r2SCAN+rVV10 gives Tl2USnSe4 (No. 10) a Bader partial charge averaged over Tl sites of 0.55 e, a Bader partial charge averaged over U sites of 1.93 e, a Bader partial charge averaged over Sn sites of 0.96 e and a Bader partial charge averaged over Se sites of -1.00 e.
r2SCAN+rVV10 gives CsRbKSb (P-3m1) a Bader partial charge averaged over Cs sites of 0.63 e, a Bader partial charge averaged over Rb sites of 0.67 e, a Bader partial charge averaged over K sites of 0.70 e and a Bader partial charge averaged over Sb sites of -2.00 e.
r²SCAN gives ZrNi2B2 (No. 36) a Bader partial charge averaged over Zr sites of 1.82 e, a Bader partial charge averaged over Ni sites of -0.24 e and a Bader partial charge averaged over B sites of -0.66 e.
r²SCAN gives LaWFe11 (No. 44) a Bader partial charge averaged over La sites of 1.37 e, a Bader partial charge averaged over W sites of 0.15 e and a Bader partial charge averaged over Fe sites of -0.14 e.
r²SCAN gives TbPd2Si (No. 62) a Bader partial charge averaged over Tb sites of 1.65 e, a Bader partial charge averaged over Pd sites of -0.85 e and a Bader partial charge averaged over Si sites of 0.05 e.
r2SCAN+rVV10 predicts that C10H18MgN12O6 (No. 2) has a Bader partial charge averaged over Mg sites of 1.78 e, a Bader partial charge averaged over C sites of 0.67 e, a Bader partial charge averaged over O sites of -1.32 e, a Bader partial charge averaged over N sites of -0.73 e and a Bader partial charge averaged over H sites of 0.45 e.
r²SCAN predicts that Y3MgN (No. 167) has a Bader partial charge averaged over Y sites of 1.19 e, a Bader partial charge averaged over Mg sites of -1.46 e and a Bader partial charge averaged over N sites of -2.10 e.
r²SCAN predicts that Ti5PdPt2 (No. 115) has a Bader partial charge averaged over Ti sites of 1.13 e, a Bader partial charge averaged over Pd sites of -1.10 e and a Bader partial charge averaged over Pt sites of -2.27 e.
r²SCAN predicts that SrCu2GeSe4 (No. 23) has a Bader partial charge averaged over Sr sites of 1.57 e, a Bader partial charge averaged over Cu sites of 0.35 e, a Bader partial charge averaged over Ge sites of 1.02 e and a Bader partial charge averaged over Se sites of -0.82 e.
r²SCAN gives SrCa2Rh (No. 63) a Bader partial charge averaged over Sr sites of 1.05 e, a Bader partial charge averaged over Ca sites of 0.91 e and a Bader partial charge averaged over Rh sites of -2.86 e.
r2SCAN+rVV10 gives BaMn4Sb12 (No. 204) a Bader partial charge averaged over Ba sites of 1.24 e, a Bader partial charge averaged over Mn sites of 0.56 e and a Bader partial charge averaged over Sb sites of -0.29 e.
r²SCAN predicts that Ba2BiRuO6 (No. 194) has a Bader partial charge averaged over Ba sites of 1.63 e, a Bader partial charge averaged over Bi sites of 1.98 e, a Bader partial charge averaged over Ru sites of 2.01 e and a Bader partial charge averaged over O sites of -1.21 e.
r²SCAN predicts that Ca2MgIr3Si4 (No. 115) has a Bader partial charge averaged over Ca sites of 1.41 e, a Bader partial charge averaged over Mg sites of 1.58 e, a Bader partial charge averaged over Ir sites of -2.13 e and a Bader partial charge averaged over Si sites of 0.50 e.
r2SCAN+rVV10 gives BiGeTe3 (P-31m) a Bader partial charge averaged over Bi sites of 0.79 e, a Bader partial charge averaged over Ge sites of 0.34 e and a Bader partial charge averaged over Te sites of -0.38 e.
r2SCAN+rVV10 gives CsBaHgBr5 (No. 15) a Bader partial charge averaged over Cs sites of 0.86 e, a Bader partial charge averaged over Ba sites of 1.57 e, a Bader partial charge averaged over Hg sites of 0.72 e and a Bader partial charge averaged over Br sites of -0.63 e.
r2SCAN+rVV10 gives C11H11AgN2O3S (P-1) a Bader partial charge averaged over Ag sites of 0.64 e, a Bader partial charge averaged over C sites of 0.16 e, a Bader partial charge averaged over O sites of -1.41 e, a Bader partial charge averaged over N sites of -1.29 e, a Bader partial charge averaged over H sites of 0.09 e and a Bader partial charge averaged over S sites of 3.39 e.
r2SCAN+rVV10 predicts that Y6SnBi2Te3 (No. 12) has a Bader partial charge averaged over Y sites of 1.68 e, a Bader partial charge averaged over Sn sites of -2.06 e, a Bader partial charge averaged over Bi sites of -1.77 e and a Bader partial charge averaged over Te sites of -1.50 e.
r²SCAN predicts that LaPdAuAl2 (No. 129) has a Bader partial charge averaged over La sites of 1.60 e, a Bader partial charge averaged over Pd sites of -1.76 e, a Bader partial charge averaged over Au sites of -2.92 e and a Bader partial charge averaged over Al sites of 1.54 e.
r²SCAN predicts that Pt2CuSn (No. 123) has a Bader partial charge averaged over Pt sites of -0.66 e, a Bader partial charge averaged over Cu sites of 0.31 e and a Bader partial charge averaged over Sn sites of 1.01 e.
r²SCAN predicts that Ba4La3F17 (No. 1) has a Bader partial charge averaged over Ba sites of 1.74 e, a Bader partial charge averaged over La sites of 2.37 e and a Bader partial charge averaged over F sites of -0.83 e.
r²SCAN gives V6Mn5Fe (Immm) a Bader partial charge averaged over V sites of 0.62 e, a Bader partial charge averaged over Mn sites of -0.59 e and a Bader partial charge averaged over Fe sites of -0.78 e.
r2SCAN+rVV10 predicts that CoTeSe (No. 156) has a Bader partial charge averaged over Co sites of 0.31 e, a Bader partial charge averaged over Te sites of 0.06 e and a Bader partial charge averaged over Se sites of -0.37 e.
r2SCAN+U gives CoU2O6 (No. 150) a Bader partial charge averaged over Co sites of 1.43 e, a Bader partial charge averaged over U sites of 2.89 e and a Bader partial charge averaged over O sites of -1.20 e.
r2SCAN+U predicts that KMnSn3O8 (Cm) has a Bader partial charge averaged over K sites of 0.89 e, a Bader partial charge averaged over Mn sites of 1.86 e, a Bader partial charge averaged over Sn sites of 2.55 e and a Bader partial charge averaged over O sites of -1.30 e.
r²SCAN predicts that Ca2Zn3 (No. 71) has a Bader partial charge averaged over Ca sites of 1.31 e and a Bader partial charge averaged over Zn sites of -0.87 e.
r²SCAN predicts that Pt6Cu5Sn (No. 71) has a Bader partial charge averaged over Pt sites of -0.51 e, a Bader partial charge averaged over Cu sites of 0.38 e and a Bader partial charge averaged over Sn sites of 1.15 e.
r²SCAN predicts that VMn2Rh (No. 123) has a Bader partial charge averaged over V sites of 0.65 e, a Bader partial charge averaged over Mn sites of 0.27 e and a Bader partial charge averaged over Rh sites of -1.18 e.
r2SCAN+rVV10 predicts that C17H12ClN3O5 (P-1) has a Bader partial charge averaged over C sites of 0.29 e, a Bader partial charge averaged over H sites of 0.16 e, a Bader partial charge averaged over O sites of -0.89 e, a Bader partial charge averaged over N sites of -0.75 e and a Bader partial charge averaged over Cl sites of -0.25 e.
r²SCAN gives Zr3Ni7As4 (No. 12) a Bader partial charge averaged over Zr sites of 1.67 e, a Bader partial charge averaged over Ni sites of -0.23 e and a Bader partial charge averaged over As sites of -0.86 e.
r²SCAN predicts that ScMgIr (No. 107) has a Bader partial charge averaged over Sc sites of 1.45 e, a Bader partial charge averaged over Mg sites of 1.34 e and a Bader partial charge averaged over Ir sites of -2.79 e.
r²SCAN gives K4Au7Ge2 (R-3m) a Bader partial charge averaged over K sites of 0.80 e, a Bader partial charge averaged over Au sites of -0.53 e and a Bader partial charge averaged over Ge sites of 0.26 e.
r²SCAN predicts that Co3Sn4 (No. 166) has a Bader partial charge averaged over Co sites of -0.34 e and a Bader partial charge averaged over Sn sites of 0.26 e.